Computed values

formula, space group, theory, formation energy [eV per atom]
WScMg2S3O3, "P1, no. 1", r²SCAN, -1.99